| Formula | Case | Functional | Remark | Result |
|---|---|---|---|---|
| EtOH adsorbed on Ge(100)-(2×1), with one SH and one H on each dimer, and every SH on the same side of the row | adsorbed without dissociation, 0.78/nm² | r2SCAN+rVV10 | not checked against measurements | adsorption energy (negative if bound) -0.56 eV |
| Ti(C₆H₆)₂ on Ti-covered, Si-terminated TiSi₂(111) (C54 phase, Ti coverage 17.6 nm⁻²) | surface cell area 1.82 nm² | optB88-vdW//rev-vdW-DF2 | the same calculation in rev-vdW-DF2 missed its lab check on clean surfaces; it may split as it lands | adsorption energy (negative if bound) -3.27 eV; change in adsorption energy from the clean surface (positive if weaker) -2.11 eV |
| CoCp2 adsorbed on θ-TaN(0001), with a full layer of NH in the places of the next N | coverage 1.12 per nm², intact | r2SCAN+rVV10 | not checked against measurements; the program warned about an electronic state; an idealized termination | adsorption energy (negative if bound) -0.64 eV |
| HI on Me-amd-precovered Ir(111) (2.5 Me-amd/nm²) | 1.61 nm² cell, Me-amd: N,N'-dimethylacetamidinate | optB88-vdW//rev-vdW-DF2 | the same calculation in rev-vdW-DF2 missed its lab check on clean surfaces | adsorption energy (negative if bound) -0.72 eV |
| SiMe3(NMe2) adsorbed on bare α-Al2O3(1-102) | adsorbed without dissociation, 0.82/nm² | ωB97M-V//r2SCAN+rVV10 | not checked against measurements | adsorption energy (negative if bound) -1.93 eV |
| atomic Cl adsorbed on Ni-terminated δ-Ni2Si(100) (axes b < a < c) precovered with 5.7 I per nm² | 1.05 nm² cell | optB88-vdW//rev-vdW-DF2 | the same calculation in rev-vdW-DF2 missed its lab check on clean surfaces | adsorption energy (negative if bound) -3.03 eV; change in adsorption energy from the clean surface (positive if weaker) 0.47 eV |
| Ni(tmeda)Cl2 adsorbed on Al/Ni-terminated NiAl(110) precovered with 7.3 CH3 per nm² | 1.64 nm² cell, tmeda: tetramethylethylenediamine | optB88-vdW//rev-vdW-DF2 | the same calculation in rev-vdW-DF2 missed its lab check on clean surfaces | adsorption energy (negative if bound) -1.29 eV; change in adsorption energy from the clean surface (positive if weaker) 0.47 eV |
| HI on Ru(0001) with 6.9 preadsorbed CH₃ per nm² | surface cell area 1.02 nm² | RPBE//rev-vdW-DF2 | the same calculation in rev-vdW-DF2 missed its lab check on clean surfaces | adsorption energy (negative if bound) 0.07 eV |
| Ni(EtCp)2 adsorbed on Ni/Si-terminated NiSi(111) precovered with 2.6 N(CH3)2 per nm² | 1.54 nm² cell | r2SCAN+rVV10//rev-vdW-DF2 | the same calculation in rev-vdW-DF2 missed its lab check on clean surfaces | adsorption energy (negative if bound) -1.42 eV; change in adsorption energy from the clean surface (positive if weaker) 0.61 eV |
| SiHMe3 adsorbed on fluorinated rutile SnO2(110), with 4.7 terminal F and 4.7 bridging F per nm² | coverage 0.78 per nm², intact | rev-vdW-DF2//r2SCAN+rVV10 | not checked against measurements; depends on the slab's thickness; at best metastable, as a reacted form is lower in r2SCAN+rVV10 | adsorption energy (negative if bound) -0.44 eV |
| AlH₂(CH₃) on Al-terminated ZrAl₃(110) with the ZrAl₃-type (D0₂₃) structure | - | r2SCAN+rVV10//rev-vdW-DF2 | the same calculation in rev-vdW-DF2 missed its lab check | adsorption energy (negative if bound) -2.47 eV; formation energy (against Al(s), CH4(g) and H2(g)) -0.72 eV |
| SiH₃N(CH₃)₂ on Si-terminated CoSi₂(111) with 5.4 Co atoms per nm² preadsorbed | surface cell area 1.12 nm² | optB88-vdW//rev-vdW-DF2 | the same calculation in rev-vdW-DF2 missed its lab check on clean surfaces; an adsorbed state may be short-lived; it may split as it lands | adsorption energy (negative if bound) -2.85 eV |
| Al(C2H5)3 adsorbed on Al-terminated θ-CuAl2(001) precovered with 1.1 hfac per nm² | 1.83 nm² cell, hfac: hexafluoroacetylacetonate | optB88-vdW//rev-vdW-DF2 | the same calculation in rev-vdW-DF2 missed its lab check on clean surfaces; the surface itself rearranges | adsorption energy (negative if bound) -1.64 eV |
| W(NtBu)2(NMe2)2 adsorbed on chlorinated rutile TiO2(110), with 2.6 terminal Cl and 2.6 bridging Cl per nm² | coverage 0.44 per nm², intact | RPBE-D3//r2SCAN+rVV10 | not checked against measurements; the gap nearly closes, so it's sensitive to the cell and method; depends on the slab's thickness | adsorption energy (negative if bound) -1.32 eV |
| SiMe3Cl adsorbed on bare TiC(100) | coverage 0.82 per nm², intact | vdW-DF2 | the same calculation in r2SCAN+rVV10 missed its lab check; at best metastable, as a reacted form is lower in r2SCAN+rVV10 | adsorption energy (negative if bound) -0.48 eV |
| H₂O₂ on Rh(111) with 3.0 preadsorbed PF₃ per nm² | surface cell area 1.01 nm² | optB88-vdW//rev-vdW-DF2 | the same calculation in rev-vdW-DF2 missed its lab check on clean surfaces | adsorption energy (negative if bound) -0.73 eV |
| SiH(NMe2)3 adsorbed on bare β-Si3N4(0001) | adsorbed without dissociation, 0.67/nm² | RPBE-D3//r2SCAN+rVV10 | not checked against measurements; the surface is metastable, as it has a lower form; at best metastable, as a reacted form is lower in r2SCAN+rVV10 | adsorption energy (negative if bound) -2.86 eV |
| SiF₄/α-cristobalite SiO₂(101) with 4.9 F nm⁻² | adsorbed without dissociation, 0.61/nm² | ωB97M-V//r2SCAN+rVV10 | not checked against measurements | adsorption energy (negative if bound) -0.29 eV |
| Si(OEt)4 adsorbed on bare Pd(111) | adsorbed without dissociation, 0.95/nm² | vdW-DF2 | the same calculation in r2SCAN+rVV10 missed its lab check | adsorption energy (negative if bound) -1.06 eV |
| CH3 adsorbed on Si-terminated tetragonal WSi2(112) precovered with 14.5 Si per nm² | 1.24 nm² cell | r2SCAN+rVV10//rev-vdW-DF2 | the same calculation in rev-vdW-DF2 missed its lab check on clean surfaces; the surface itself rearranges; an adsorbed state may be short-lived; the search may have missed a lower arrangement of the layer | adsorption energy (negative if bound) -3.08 eV; change in adsorption energy from the clean surface (positive if weaker) -0.21 eV |
| O₂ on GaN(0001) with a 3/4-monolayer H termination on surface Ga (25% of top Ga uncapped) | adsorbed without dissociation, 0.95/nm² | r2SCAN+rVV10 | not checked against measurements; the slab has an unscreened polarization field; at best metastable, as a reacted form is lower in r2SCAN+rVV10 | adsorption energy (negative if bound) -0.37 eV |
| SiCl4 adsorbed on Si-terminated Mo3Si(110) precovered with 3.7 PF3 per nm² | 1.35 nm² cell | r2SCAN+rVV10//rev-vdW-DF2 | the same calculation in rev-vdW-DF2 missed its lab check on clean surfaces | adsorption energy (negative if bound) -0.57 eV; change in adsorption energy from the clean surface (positive if weaker) -0.10 eV |
| (CH3)2NNH2 adsorbed on Mo(110) precovered with 3.6 PF3 per nm² | 1.12 nm² cell | optB88-vdW//rev-vdW-DF2 | the same calculation in rev-vdW-DF2 missed its lab check on clean surfaces | adsorption energy (negative if bound) -2.32 eV; change in adsorption energy from the clean surface (positive if weaker) -0.52 eV |
| pyridine adsorbed on bare tetragonal SrTiO3(001), SrO-ended | adsorbed without dissociation, 0.83/nm² | HSE06-D3//r2SCAN+rVV10 | the real surface's reconstruction is left out | adsorption energy (negative if bound) -0.88 eV |
| Al(CH₃)₃ adsorbed on the mixed aluminum/iridium-terminated (110) face of IrAl already covered with 2.9 CH₂CHCH₂ species per square nanometer | surface cell area 1.02 nm² | r2SCAN+rVV10//rev-vdW-DF2 | the same calculation in rev-vdW-DF2 missed its lab check on clean surfaces; a bond is so stretched that an adsorbate may be little more than its pieces; an adsorbed state may be short-lived; it may split as it lands | adsorption energy (negative if bound) -1.84 eV; change in adsorption energy from the clean surface (positive if weaker) 0.23 eV |
| AlMe2(OiPr) adsorbed on a free monolayer of WS2 | adsorbed without dissociation, 0.72/nm² | r2SCAN+rVV10 | not checked against measurements; counts from the monomer, though the vapour can be largely dimers | adsorption energy (negative if bound) -0.67 eV |
| AsH3 adsorbed on Si(110), with one H on each top Si atom | coverage 0.80 per nm², intact | HSE06-D3//r2SCAN+rVV10 | not checked against measurements | adsorption energy (negative if bound) -0.22 eV |
| Ta(NtBu)(NEt2)3 adsorbed on hydroxylated bixbyite In2O3(111), with 3.4 bridging OH per nm² | adsorbed without dissociation, 0.56/nm² | HSE06-D3//r2SCAN+rVV10 | not checked against measurements | adsorption energy (negative if bound) -1.69 eV |
| RhCl(CO)2 adsorbed on Si-terminated MnP-type RhSi(011) (axes b < a < c) precovered with 20.2 Rh per nm² | 1.58 nm² cell | rev-vdW-DF2 | this method missed its lab check on clean surfaces; the surface itself rearranges; an adsorbed state may be short-lived; it may split as it lands | adsorption energy (negative if bound) -4.84 eV |
| Al(N(CH3)2)3 adsorbed on Al-terminated RuAl(100) precovered with 1.9 (EtCp) per nm² | surface cell area 1.61 nm² | optB88-vdW//rev-vdW-DF2 | the same calculation in rev-vdW-DF2 missed its lab check on clean surfaces; the layer rearranges into a higher form than its reference, and a lower one may exist; the layer has a lower arrangement that the search missed; the search may have missed a lower arrangement of the layer | adsorption energy (negative if bound) -2.45 eV; change in adsorption energy from the clean surface (positive if weaker) 0.60 eV |
| octafluorocyclobutane adsorbed on bare monoclinic HfO2(001) | adsorbed without dissociation, 0.95/nm² | rev-vdW-DF2//r2SCAN+rVV10 | not checked against measurements; the surface is metastable, as it has a lower form; a bond of the surface opens | adsorption energy (negative if bound) -0.49 eV |
| XeF2 adsorbed on bare wurtzite ZnO(10-10) | coverage 0.75 per nm², intact | RPBE-D3//r2SCAN+rVV10 | not checked against measurements; at best metastable, as a reacted form is lower in r2SCAN+rVV10 | adsorption energy (negative if bound) -0.64 eV |